First-principles data

monoclinic Nd<sub>2</sub>Ta<sub>2</sub>O<sub>7</sub>Cl<sub>2</sub> in C2/m, no. 12 by HSE06 => D<sub>calc</sub> 7.24 g/cm3, energy above the convex hull of competing phases -8 meV atom⁻¹
cubic BaSrTa<sub>2</sub>O<sub>6</sub> in Fm-3m, no. 225 by r2SCAN => rigidity modulus 94.1 GPa, E 244 GPa
trigonal CsRb<sub>2</sub>F<sub>6</sub> in P-3m1, no. 164 by PBE0 => largest local moment 0.49 μ_B, volume magnetization μ<sub>0M</sub> 0.15 T, energy advantage of parallel spin alignment over the best alternative arrangement 0.0 meV per magnetic atom
orthorhombic NaCaBN<sub>2</sub> in Cmcm, no. 63 by HSE06 => E<sub>form</sub> -0.93 eV/atom
hexagonal YCu<sub>2</sub> in P6/mmm, no. 191 by r2SCAN => D<sub>calc</sub> 6.57 g/cm3, energy above the convex hull of competing phases 7 meV atom⁻¹, cohesive energy of the solid 4.21 eV/atom, DOS(E<sub>F</sub>) 0.51 per eV per atom
rhombohedral Tl<sub>2</sub>Cd<sub>2</sub>Pt<sub>3</sub>S<sub>6</sub> in R-3m, no. 166 by r2SCAN+rVV10 => computed bandgap 0.66 eV
monoclinic CeNb<sub>6</sub>Ru<sub>3</sub> in C2/m, no. 12 by r2SCAN => E<sub>form</sub> -0.22 eV/atom
trigonal KRe<sub>2</sub>N<sub>5</sub> in P31m, no. 157, NSP calculation by r2SCAN+rVV10 => D<sub>calc</sub> 5.95 g/cm3, cohesive energy of the solid 5.18 eV/atom
monoclinic W<sub>2</sub>O<sub>3</sub>F<sub>6</sub> in C2, no. 5 by r2SCAN+U+rVV10 => net spin moment 0.00 Bohr magnetons per atom
Hf2ReTc3 in R-3m by r2SCAN => rigidity modulus 39 GPa, E 110 GPa
tetragonal ZrHgSnTe in P4/nmm, no. 129 by r2SCAN => bulk modulus B<sub>0</sub> 50 GPa
monoclinic MgGaAlH<sub>8</sub> in P2, no. 3 by r2SCAN+rVV10 => atomic volume 9.9 Å³ per atom
triclinic (C<sub>4</sub>N<sub>2</sub>Cl<sub>4</sub>)(Cl<sub>2</sub>)<sub>2</sub> in P-1, no. 2 by r2SCAN+D4 => E<sub>form</sub> -0.08 eV/atom
Mg5ZnAs4 in P3m1 by DD-r2SCANH with spin-orbit coupling => computed bandgap 1.46 eV
orthorhombic Li<sub>2</sub>MgO<sub>2</sub> in Fdd2, no. 43 by r2SCAN => net spin moment 0.00 Bohr magnetons per atom
orthorhombic KAuTe in Imma, no. 74 by r2SCAN => net spin moment 0.00 Bohr magnetons per atom
Rb2MnVF6 in Fm-3m by PBE => net spin moment 0.20 Bohr magnetons per atom
monoclinic palladous chloride (PdCl<sub>2</sub>) in Cm, no. 8 by HSE06 => computed direct band gap 1.37 eV
monoclinic NbSCl in P2<sub>1</sub>/m, no. 11 by r2SCAN => computed bandgap 0.00 eV
CrMoO4 in I41md by r2SCAN+U => largest local moment 2.41 μ_B, volume magnetization μ<sub>0M</sub> 0.73 T, energy advantage of parallel spin alignment over the best alternative arrangement 22.5 meV per magnetic atom
rhombohedral Ta<sub>2</sub>CN<sub>2</sub> in R-3m, no. 166 by r2SCAN+rVV10 => atomic volume 12.5 Å³ per atom
Li6Mo2I9Br3 in P-62m by r2SCAN+D4 => E<sub>form</sub> -1.03 eV/atom
rhombohedral Sr<sub>5</sub>TeS<sub>4</sub> in R-3m, no. 166 by r2SCAN => net spin moment 0.00 Bohr magnetons per atom
tetragonal Li<sub>3</sub>AlP<sub>2</sub> in I-42d, no. 122 by DD-RSH-CAM => computed excess of the smallest direct bandgap over the fundamental bandgap at the DD-RSH-CAM level 0.00 eV